Calculated properties

## Al3Ti (titanium trialuminide) (I4/mmm, No. 139), N atoms randomly occupying interstitial sites, 6.2 point defects per 100 sites of the D0₂₂ lattice
LDA on PBEsol geometries results
N(E_F): 0.37 states/(eV atom)

## SiH3-SiH3 silicon cluster model with its Si-Si bond oxidized by H2O2 in aqueous solution, extra explicit H2O: 4, etchant: 1 mol/L, reaction type: multistep oxidation
ωB97M-V/SMD//B3LYP-D4 results
remark: this method missed its lab check; the change with temperature is unreliable
Gibbs energy of activation at 80 °C taken as the largest increase from the reactants or any preceding minimum: 136.0 kJ mol⁻¹
common logarithm of the transition-state theory (TST) rate per bond per second in 1 molar etchant at 80 °C: -7.3

## amorphous ternary oxide containing gallium and zinc in a mole ratio of 2 to 1, O atom (bonded to 2 Ga and 1 Zn at 1.83 to 1.95 Å) (the 2nd highest in coupling of 4 such), sample 6, generated by quenching, no defect introduced
r2SCAN results
remark: such values missed their lab check; a learned potential made the glass
nuclear quadrupole coupling constant C_Q of ¹⁷O: 5.43 MHz
η_Q: 0.46

## hydroxylated α-Al2O3 substrate, (0001) face, bridging OH site density 15.3 nm⁻², reaction O-H* + (O)2BCl* → (O)3B* + HCl (later ligand exchange; following O-H* + BCl3 → O-BCl2* + HCl and then O-H* + O-BCl2* → (O)2BCl* + HCl; the grafted B is bonded to two O and one OH of the surface), 1.37 nm² simulation cell
transition-state theory on RPBE//r²SCAN+rVV10 results
remark: r2SCAN+rVV10 missed its lab check on barriers
log10 k (k in s⁻¹) at 100 °C: 11.0
log10 k (k in s⁻¹) at 200 °C: 11.4
log10 k (k in s⁻¹) at 300 °C: 11.7
log10 k (k in s⁻¹) at 400 °C: 11.9

## wurtzite GaN (P63mc), Au on Ga's site, charge 0, spin 1, about Cs symmetry, nucleus: Ga with 4 N at 1.93 to 1.95 Å, 3.32 Å from the atom with the most spin, mean of 2 alike
DD-PBE0 on HSE06 geometries results
remark: the ground state is unsure
net spin within the atom's Voronoi cell: 0.000 electrons

## tetragonal (P42/nmc) ZrO2 with uncompensated O vacancies on 1.56% of the O sites, Zr32O63 cell, energetically most favorable orientation of this phase when held to the polar phase's (111) plane at +2% equibiaxial strain
HSE06 on r²SCAN+rVV10 geometries results
remark: not checked against measurements
energy of the highest filled state with respect to the polar Pca2_1 film's, with the anions as the alignment reference: 0.03 eV
CBM relative to the polar Pca21 film's CBM, anion-aligned: 0.12 eV

## amorphous ternary oxide containing gallium and zinc in a mole ratio of 5 to 1, O atom (bonded to 3 Ga at 1.84 to 1.95 Å), sample 6, generated by quenching, no defect introduced
r2SCAN results
remark: such values missed their lab check; a learned potential made the glass
nuclear quadrupole coupling constant C_Q of ¹⁷O: 5.57 MHz
η_Q: 0.38

## β-Ga2O3 (C2/m), K on Ga's site, charge -1, spin 1/2, on the Ga site with 6 O at a mean 2.00 Å, about C1 symmetry, nucleus: Ga with 4 O at 1.83 to 1.85 Å, 2.91 Å from the atom with the most spin
DD-PBE0 on HSE06 geometries results
remark: this charge is never the stable one; the isotropic part lacks core polarization
⁶⁹Ga isotropic hyperfine coupling: -12.9 MHz
anisotropic part (A∥ − a_iso)/2 of the ⁶⁹Ga hyperfine interaction: 0.43 MHz

## V2AlC (vanadium aluminium carbide) (P63/mmc, No. 194), Ge replacing vanadium (Ge_V)
r2SCAN results
Ge site moment, m(Ge): 0 Bohr magnetons
defect relaxation volume: 2.8 Å3
nearest Ge–C separation: 2.17 Å
nearest Ge–Al separation: 2.69 Å

## reaction of [Cu(C6H5N3)(H2O)2]⁺ with C6H5N3 in water to give [Cu(C6H5N3)2(H2O)]⁺ and H2O, ligand, in any protonation state: benzotriazole
LC-ωPBE-D3(BJ)/SMD//B3LYP-D4 with no outer waters results
remark: the same calculation in ωB97M-V/SMD missed its lab check; the method's mean absolute error on like measurements is 10.4 log units
log K for binding at 25 °C: 3.1

## α-quartz SiO2(10-10) carrying 7.6 nm⁻² of vicinal silanols, surface O atom (bonded to H, and to O of the adsorbate; accepting an H bond from O, donating an H bond to O; 0.5 Å above the adsorbate-free surface's top heavy atom) beside reacted atomic O (turned into HO2 (with OH from the slab, on Si)), surface coverage 0.76 nm⁻²
PBEsol ΔSCF on r²SCAN+rVV10 geometries results
remark: its lab check passed, but had no case like this; other products may be lower; less sure, as electrons probably drifted into a level that the hole pulls down
binding energy E_b of the oxygen 1s level with respect to the vacuum level of the surface without adsorbates (calibrated to one measured line): 539.75 eV
O 1s binding energy shift relative to the substrate peak: 1.68 eV

## dissociation of adsorbed SiH2I2 into SiH2I* and I* on Si-terminated NbSi2(10-12) bearing 7.8 CH3O per nm², periodic surface cell of 1.53 square nanometres
optB88-vdW//rev-vdW-DF2 results
remark: the same calculation in rev-vdW-DF2 missed its lab check on clean surfaces' barriers; the surface itself rearranges; it may split as it lands; the saddle has no imaginary mode on a rigid slab; the layer rearranges into a higher form than its reference, and a lower one may exist
activation barrier relative to the adsorbed reactant: 2.91 eV

## rhombohedral zinc indium gallium oxide ZnInGaO4 (R3m), Er replacing In, ordered model, charge q = 0, n_def = 1×10²⁰ cm⁻³
HSE06 (partly with r²SCAN force constants) + T-matrix and Boltzmann transport results
remark: the same calculation in r2SCAN missed its lab check; the real, disordered material conducts heat much less well
mode-averaged phonon-defect scattering rate at ν = 2 THz: 48 ns⁻¹

## gas-phase reaction CH3C(CH2)CCH → CH2C(CH2)CCH + H
a collision-limit estimate on CCSD(T)//PBE0-D3(BJ) with Lindemann falloff results
remark: not checked against measurements; the program warned about an electronic state
log10 of the upper limit to the rate constant in s⁻¹ at 300 °C in 100 Pa of N2: -17.6

## AlN (aluminium nitride), Be replacing Al (Be_Al), q = -1
r2SCAN results
q_Bader(N) averaged over 4 atoms 1.8 Å from the defect center: -2.39 e
q_Bader(Al) averaged over 6 atoms 3.0 Å from the defect center: 2.40 e
q_Bader(Al) averaged over 5 atoms 3.1 Å from the defect center: 2.40 e
net atomic charge from Bader analysis for one N atom 3.1 Å from the center of the defect: -2.40 e

## 4H-carborundum, complex of Cl replacing C and Mg replacing Si (Cl_C–Mg_Si), 4H polytype, charge +1, on the C site with 4 Si at 1.89 Å and the Si site with 4 C at 1.89 to 1.90 Å, atom: Cl with 3 Si at 2.24 to 2.31 Å and 1 Mg at 2.33 Å, part of the defect
r2SCAN results
Cl Bader charge q (ground state): -0.94 e

## HCOOH adsorbed on Ir(111) precovered with 1.9 (MeCp) per nm², 1.61 nm² cell
rev-vdW-DF2 results
shortest O–Ir bond length between adsorbate and surface: 2.26 Å
d_max(O-C) within the adsorbate: 1.30 Å
C-H bond length of the adsorbed species: 1.10 Å
O-H bond length of the adsorbed species: 1.03 Å

## InP (indium monophosphide), complex of N replacing P and H at an interstitial site (N_P–H_i), charge 0, C3v symmetry, local vibrational mode: the 2nd highest of 4, a bend or wag of H across its bond to N, 2-fold degenerate
HSE06 at r²SCAN's lattice results
harmonic mode frequency ω (64-site supercell, Brillouin zone sampled at one point): 892 cm-1

## hexagonal La2O3 (P-3m1), Y on La's site next to Y on La's site, charge -1, spin 1/2, about C1 symmetry, nucleus: Y with 7 O at 2.22 to 2.95 Å, part of the defect, 5.26 Å from the atom with the most spin
HSE06 results
remark: the defect's images may have set the spin's place; the isotropic part lacks core polarization
smallest-magnitude principal component of A(⁸⁹Y): 0.77 MHz
intermediate-magnitude principal value of the ⁸⁹Y hyperfine tensor: 2.39 MHz
largest-magnitude principal value of the ⁸⁹Y hyperfine tensor: 2.68 MHz

## interstitial H in amorphous In-Ga-Zn oxide (In:Ga:Zn = 2:1:3), charge -1, with H bonded to Zn at 1.75 Å, In at 1.88 Å, and 2.90 Å from the nearest O
r2SCAN results
remark: a learned potential made the glass; this method's wavenumbers just missed their lab check
highest harmonic vibrational frequency of H: 1418 cm-1

## Cl on O's site in amorphous Ga-Zn oxide (Ga:Zn = 1:1), at an O site originally bonded to Ga at 1.85 Å, Ga at 1.89 Å, Zn at 1.97 Å
HISS results
remark: a learned potential made the glass; not checked against measurements; one site in one model
Fermi level, counted upwards from the conduction band minimum, at which the ion takes two electrons and parts into a neutral O vacancy and a distant ion (charge +1): -0.51 eV

## MgO (magnesium monoxide), Ti replacing Mg (Ti_Mg), charge 0, spin 1, about C2h symmetry, nucleus: O with 5 Mg at 2.03 to 2.10 Å and 1 Ti at 2.19 Å, 2.19 Å from the atom with the most spin, mean of 2 alike
PBEsol on HSE06 geometries results
¹⁷O hyperfine coupling (A_xx + A_yy + A_zz)/3: 2.06 MHz
¹⁷O dipolar hyperfine coupling T (A∥ = a_iso + 2T): 1.92 MHz
nuclear quadrupole coupling constant of ¹⁷O: -0.41 MHz
net spin within the atom's Voronoi cell: 0.065 electrons

## a free-standing (110) film of 4 cation layers cut from α-PbO2-type (Pbcn) GeO2, indexed on a 4.3 × 5.3 × 4.8 Å cell, with 3 H2O taken up on each face per 33 Å² cell
one-shot HSE06 on r²SCAN+rVV10 orbitals and geometries results
remark: not checked against measurements
total energy minus the energies of bulk rutile (P42/mnm) and isolated H2O at 0 K: -23.9 meV per cation
total energy of the uncleaved crystal relative to that of bulk rutile (space group P42/mnm): 115 meV per cation

## aminated monoclinic HfO2(001), with 3.8 bridging NH2 and 3.8 bridging OH per nm², surface Hf atom (bonded to 6 O; 1.7 Å below the adsorbate-free surface's top heavy atom) beside intact adsorbed O3, coverage 0.95 per nm²
r²SCAN ΔSCF on r²SCAN+rVV10 geometries results
remark: its lab check passed, but had no case like this; the surface is metastable, as it has a lower form; its calibration, in a metal, may not carry over; at best metastable, as a reacted form is lower; a bond of the surface opens; less sure for a transition metal in a compound
binding energy E_b of the hafnium 4f7/2 level with respect to the vacuum level of the surface without adsorbates (calibrated to one measured line): 20.82 eV

## Pt2Si (I4/mmm), free-standing 0.45 nm diameter [001] nanowire, 6 atoms per repeat, as Pt4Si2, 300 K, current along the wire
r2SCAN results
remark: not checked against measurements; partly reconstructed from the ideal cut; gapped, so only thermal carriers conduct and the value is very unsure
G_ball: 0.493 G₀
ballistic conductance per unit area: 0.245 ×10¹⁵ S/m²
ratio of ballistic conductance per cross-sectional area to that of the bulk: 0.247
conductivity normalised by its bulk value at the same constant τ: 0.0713

## adsorbed Cu4 cluster on fully passivated Si(100)-(2×1) with one Si–NH2 and one Si–H bond per dimer and every NH2 on the same side of the dimer row, lowest-energy structure found, unreacted with the surface
HSE06+D3(BJ)//r²SCAN+rVV10 results
remark: the same calculation in r2SCAN+rVV10 missed its lab check; an atom lies within the surface; includes a change of depth between the clusters; rests on an intact structure that is metastable against reacting with the surface
E_frag (2 + 2 atoms, fragments adsorbed): 0.78 eV

## gaseous SF3Cl, name: chlorotrifluorosulfur
binary-encounter-Bethe (BEB) theory on G0W0 levels//ωB97X-D3(BJ) results
remark: this method missed its lab check
maximum total electron ionization cross section σ_max: 9.34 Å²

## BN (F-43m), recoiling N atom, bonded to 4 B, 184-atom cell at 0 K, kicked along [-0.08 -1 -0.75], 33° from pointing at a bonded neighbour, on a line that passes 0.4 Å from the N atom 2.5 Å ahead, one trajectory after a recoil of 32.6 eV
RPBE on r²SCAN geometries results
remark: not checked against measurements
total formation energy of the relaxed residual defects: 14.35 eV

## HCHO(ads) on Ni2Al3(10-11) with Al termination
rev-vdW-DF2 results
shortest C–Al bond length between adsorbate and surface: 2.09 Å
shortest O–Al bond length between adsorbate and surface: 1.88 Å
C-H bond length of the adsorbed species: 1.10 Å
C-O bond length of the adsorbed species: 1.49 Å

## a single Pt adatom on Pt(111) with a quarter monolayer of I
RPBE results
remark: not checked against measurements; a lower route may have been missed; the adatom is metastable, as it's lower once it enters or rearranges the surface; it may sink or react before it hops; the added element's arrangement is assumed
activation energy for adatom hopping along the easiest direction: 0.614 eV

## clean P-terminated Si(001)-(2×1), neutral Pb atom on Si's site, 2.36 nm² simulation cell
HSE06-D3(BJ)//r²SCAN+rVV10 results
remark: r2SCAN+rVV10 missed its lab check; includes a rearrangement of the surface
E(layer 3, under a dimer row) − E(layer 9): 0.52 eV

## amorphous In-Ga oxide (In:Ga = 3:1), H atom (of a hydroxyl; nearest O at 0.974 and 1.92 Å; its O has In at 2.13 Å (which has 6 O), Ga at 2.20 Å (5 O), In at 2.25 Å (6 O)) at interstitial H (charge +1; as a hydroxyl; nearest metals Ga at 2.2 Å, In at 2.6 Å, In at 2.6 Å, In at 2.7 Å and In at 2.7 Å)
HSE06 on r²SCAN geometries results
remark: such values missed their lab check, which had only other elements; a learned potential made the glass
C_Q(²H): 0.267 MHz
η_Q: 0.03